First-principles data

formula  space group  system  functional  remark  result
diamond-cubic Ge  Fd-3m  Cu on Ge's site, net spin 1 μB at charge -2 and 0 μB at charge -3  HISS  such values missed their lab check  E$_{rel}$ (q = -2, from the q = -3 geometry) 0.10 eV; Huang–Rhys factor on the q = -2 potential energy surface, starting from the q = -3 structure 8.2; effective phonon energy ħΩ in charge state -2, along the -2/-3 configuration coordinate 13 meV; E$_{rel}$ (q = -3, from the q = -2 geometry) 0.11 eV; Huang–Rhys factor on the q = -3 potential energy surface, starting from the q = -2 structure 8.8; effective phonon energy ħΩ in charge state -3, along the -2/-3 configuration coordinate 13 meV
beta-Si$_3$N$_4$  -  Re on the Si site, net magnetization 1 μB (q = -4), 2 μB (q = -5), metastable geometry for q = -5  HISS  one charge is never the lowest (negative U); an unsure charge correction; such values missed their lab check  E$_{rel}$ (q = -4, from the q = -5 geometry) 0.90 eV; Huang–Rhys factor on the q = -4 potential energy surface, starting from the q = -5 structure 24; effective phonon energy ħΩ in charge state -4, along the -4/-5 configuration coordinate 31 meV; E$_{rel}$ (q = -5, from the q = -4 geometry) 1.01 eV; Huang–Rhys factor on the q = -5 potential energy surface, starting from the q = -4 structure 23; effective phonon energy ħΩ in charge state -5, along the -4/-5 configuration coordinate 37 meV
monoclinic HfO$_2$  -  defect pair of F on the O site and an O-site vacancy, O sites with 4 Hf ligands, mean bond length 2.20 Å, and 3 Hf ligands, mean bond length 2.08 Å, net spin moment 1 μB when the charge is +2 and 0 μB when it is +1, metastable geometry at charge +2  r2SCAN  the pair isn't bound at some charges; such values missed their lab check  E$_{rel}$ (q = +2, from the q = +1 geometry) 0.94 eV; Huang–Rhys factor on the q = +2 potential energy surface, starting from the q = +1 structure 29; effective phonon energy ħΩ in charge state +2, along the +2/+1 configuration coordinate 26 meV; E$_{rel}$ (q = +1, from the q = +2 geometry) 0.94 eV; Huang–Rhys factor on the q = +1 potential energy surface, starting from the q = +2 structure 28; effective phonon energy ħΩ in charge state +1, along the +2/+1 configuration coordinate 27 meV
zinc-blende SiGe  -  defect pair of a Ge-site vacancy and F in an interstitial position, alloy with ordered site occupancy, spin-only moment 2 μ_B at charge state -1, 1 μ_B at charge state -2  r2SCAN  the spin is unsure; one charge would lose its carrier to a band; such values missed their lab check  E$_{rel}$ (q = -1, from the q = -2 geometry) 0.14 eV; Huang–Rhys factor on the q = -1 potential energy surface, starting from the q = -2 structure 10; effective phonon energy ħΩ in charge state -1, along the -1/-2 configuration coordinate 14 meV; effective phonon energy ħΩ in charge state -2, along the -1/-2 configuration coordinate 13 meV; PL FWHM (0 K, hole capture, initial charge -2) 0.10 eV
Si  -  Zn-vacancy complex, spin-polarized, total moment 0 μB at charge state 0 and 1 μB at charge state -1  HSE06  it has rearranged away from the named sites; such values missed their lab check  E$_{rel}$ (q = 0, from the q = -1 geometry) 0.04 eV; Huang–Rhys factor on the q = 0 potential energy surface, starting from the q = -1 structure 1.9; effective phonon energy ħΩ in charge state 0, along the 0/-1 configuration coordinate 22 meV; E$_{rel}$ (q = -1, from the q = 0 geometry) 0.04 eV; Huang–Rhys factor on the q = -1 potential energy surface, starting from the q = 0 structure 1.8; effective phonon energy ħΩ in charge state -1, along the 0/-1 configuration coordinate 21 meV
alpha-Al$_2$O$_3$  -  S on the O site, spin-polarized, total moment 1 μB at charge state +5 and 0 μB at charge state +4  DD-r2SCAN  it has rearranged away from the named sites; an unsure charge correction; such values missed their lab check  E$_{rel}$ (q = +5, from the q = +4 geometry) 1.64 eV; Huang–Rhys factor on the q = +5 potential energy surface, starting from the q = +4 structure 33; effective phonon energy ħΩ in charge state +5, along the +5/+4 configuration coordinate 43 meV; E$_{rel}$ (q = +4, from the q = +5 geometry) 1.57 eV; Huang–Rhys factor on the q = +4 potential energy surface, starting from the q = +5 structure 25; effective phonon energy ħΩ in charge state +4, along the +5/+4 configuration coordinate 56 meV
wurtzite GaN  P63mc  vacancy of N next to interstitial H, net spin 1 μB at charge +1 and 0 μB at charge 0  HSE06  one charge is never the lowest (negative U); such values missed their lab check  E$_{rel}$ (q = +1, from the q = 0 geometry) 1.05 eV; Huang–Rhys factor on the q = +1 potential energy surface, starting from the q = 0 structure 36; effective phonon energy ħΩ in charge state +1, along the +1/0 configuration coordinate 26 meV; E$_{rel}$ (q = 0, from the q = +1 geometry) 1.08 eV; Huang–Rhys factor on the q = 0 potential energy surface, starting from the q = +1 structure 33; effective phonon energy ħΩ in charge state 0, along the +1/0 configuration coordinate 30 meV
alpha-quartz SiO2  P3221  interstitial Pt, net spin 1 μB at charge -1 and 0 μB at charge -2, in a metastable form at charge -2  r2SCAN  one charge is never the lowest (negative U); such values missed their lab check  E$_{rel}$ (q = -1, from the q = -2 geometry) 1.23 eV; Huang–Rhys factor on the q = -1 potential energy surface, starting from the q = -2 structure 55; effective phonon energy ħΩ in charge state -1, along the -1/-2 configuration coordinate 17 meV; E$_{rel}$ (q = -2, from the q = -1 geometry) 1.82 eV; Huang–Rhys factor on the q = -2 potential energy surface, starting from the q = -1 structure 64; effective phonon energy ħΩ in charge state -2, along the -1/-2 configuration coordinate 24 meV